DFT results

1. diamond cubic Si (Fd-3m), neutral Si interstitial, 32-atom cell, from the pure elements: SevenNet-0 (machine-learned potential) formation energy 2.7 eV
2. Mg3La3TlGa2 (P3), neutral gallium vacancy defect (Vac_Ga) (next to 3 La and 6 Mg), 27-atom cell, from the pure elements: PBE formation energy 2.1 eV
3. Li2AgSn (Fm-3m), neutral antisite lithium on the tin sublattice (Li_Sn), 32-atom cell, from the pure elements: PBEsol+D3(BJ) (remark: doubtful: it includes the strain energy of another functional's geometry) formation energy 0.8 eV
4. TiNbCuAl5 (P4/mmm), neutral antisite aluminum on the titanium sublattice (Al_Ti), 32-atom cell, from the pure elements: PBEsol formation energy 0.6 eV
5. InAl2Sb3 (I-4m2), neutral antisite indium on the aluminum sublattice (In_Al), 30-atom cell, from the pure elements: TPSS (remark: doubtful: it includes the strain energy of another functional's geometry) formation energy 0.2 eV
6. Ba3HfPb2O9 (P4/mmm), neutral barium vacancy defect (Vac_Ba) (site 1 of 2), 30-atom cell, from the pure elements: SCAN (remark: doubtful: it includes the strain energy of another functional's geometry) formation energy 9.9 eV
7. HfO2 (P42/nmc), neutral Hf interstitial, under -3% of biaxial strain in the (001) plane, 24-atom cell, O-rich: PBEsol (remark: doubtful) formation energy 16.6 eV
8. LaAuAl3 (I4mm), neutral gold vacancy defect (Vac_Au), 25-atom cell, from the pure elements: PBE (remark: doubtful: it includes the strain energy of another functional's geometry) formation energy 2.1 eV
9. Ca3SiO (Imma), neutral silicon vacancy defect (Vac_Si), 30-atom cell, from the pure elements: PBE (remark: doubtful: it includes the strain energy of another functional's geometry) formation energy 3.4 eV
10. TaMoSe4 (P-6m2), neutral antisite molybdenum on the tantalum sublattice (Mo_Ta), under -0.75% of biaxial strain in the (0001) plane, 24-atom cell, from the pure elements: LDA (remark: doubtful: it includes the strain energy of another functional's geometry) formation energy 0.3 eV
11. ZrSiC2 (R3m), neutral C-on-Si antisite, 28-atom cell, from the pure elements: PBEsol formation energy 5.0 eV
12. hafnium(IV) carbide (I4/mmm), neutral oxygen interstitial (O_i), under -0.8% of biaxial strain in the (001) plane, 32-atom cell, C-rich: PBE formation energy 1.3 eV
13. Zr2PdNiSn2 (R3m), neutral antisite tin on the nickel sublattice (Sn_Ni), 24-atom cell, from the pure elements: LDA (remark: doubtful: it includes the strain energy of another functional's geometry) formation energy 3.9 eV
14. InBP2 (R3m), neutral indium vacancy defect (Vac_In), 28-atom cell, from the pure elements: r2SCAN+rVV10 formation energy 0.6 eV
15. ordered Hf0.5Zr0.5N (Pm), neutral hafnium vacancy defect (Vac_Hf) (site 1 of 3), 24-atom cell, from the pure elements: SevenNet-0 (machine-learned potential) formation energy 3.0 eV
16. fluorite-type cobalt disilicide, neutral antisite cobalt on the silicon sublattice (Co_Si), 48-atom cell, Si-rich: AM05 (remark: doubtful: it includes the strain energy of another functional's geometry) formation energy 3.2 eV
17. Ge6S3Se2Te (P3m1), neutral Se vacancy (site 1 of 2), 36-atom cell, from the pure elements: PBE (remark: doubtful: it includes the strain energy of another functional's geometry) formation energy 2.0 eV
18. gold, neutral oxygen interstitial (O_i), 27-atom cell, from the pure elements: PBEsol (remark: doubtful) formation energy 1.9 eV
19. monoclinic caustic soda, neutral oxygen self-interstitial (O_i), 24-atom cell, from the pure elements: r2SCAN (remark: doubtful: it includes the strain energy of another functional's geometry) formation energy 1.9 eV
20. Mg5ZnO6 (C2/m), neutral oxygen vacancy defect (Vac_O) (next to 5 Mg and 1 Zn), 36-atom cell, from the pure elements: PBEsol+D3(BJ) (remark: doubtful: it includes the strain energy of another functional's geometry) formation energy 6.6 eV
21. rock-salt zirconium(III) nitride (Fm-3m), neutral hydrogen interstitial (H_i), 32-atom cell, N-rich: r2SCAN (remark: doubtful: it includes the strain energy of another functional's geometry) formation energy 1.4 eV
22. RhPtCo3Al10 (Pm), neutral cobalt vacancy defect (Vac_Co) (next to 8 Al, 1 Co and 1 Rh), 30-atom cell, from the pure elements: PBE (remark: doubtful: it includes the strain energy of another functional's geometry) formation energy 1.7 eV
23. ordered Ge0.5Si2.5N4 (Pm), neutral antisite germanium on the silicon sublattice (Ge_Si) (site 4 of 5), 28-atom cell, from the pure elements: PBEsol formation energy 2.5 eV
24. zinc-blende scandium(III) nitride, neutral lithium interstitial (Li_i), 32-atom cell, N-rich: PET-OMat-S (machine-learned potential) formation energy -0.6 eV
25. Al4HfZrC5 (R3m), neutral antisite hafnium on the aluminum sublattice (Hf_Al) (site 2 of 4), 33-atom cell, from the pure elements: PBEsol formation energy -0.5 eV
26. ScPdSb (Imm2), neutral palladium vacancy defect (Vac_Pd), under +0.75% of biaxial strain in the (110) plane (on the ordered crystal's own axes), 24-atom cell, from the pure elements: PBEsol formation energy 1.9 eV
27. ordered Bi2Se1.5Te1.5 (Cm), neutral selenium vacancy defect (Vac_Se) (site 1 of 3), 30-atom cell, from the pure elements: rVV10 formation energy 2.0 eV
28. beta-cadmium indium selenide (I-4), neutral cadmium self-interstitial (Cd_i), 35-atom cell, from the pure elements: SevenNet-0 (machine-learned potential) formation energy -0.7 eV
29. CaH4CdO4, neutral hydrogen vacancy defect (Vac_H) (site 1 of 2) in a sheet, 20-atom cell, from the pure elements: RPBE formation energy 2.7 eV
30. AgCu4Al5 (Cm), neutral copper vacancy defect (Vac_Cu) (next to 2 Ag, 7 Al and 3 Cu), 30-atom cell, from the pure elements: PET-OMAD-S (machine-learned potential) formation energy 0.8 eV
31. ordered Sc0.8In0.2N (R-3m), neutral nitrogen vacancy defect (Vac_N) (site 2 of 3), 30-atom cell, from the pure elements: PBEsol formation energy 1.8 eV
32. NbSiC2 (P63mc), neutral antisite silicon on the carbon sublattice (Si_C) (next to 1 Nb and 3 Si), 32-atom cell, from the pure elements: vdW-DF-C09 (remark: doubtful: it includes the strain energy of another functional's geometry) formation energy 2.3 eV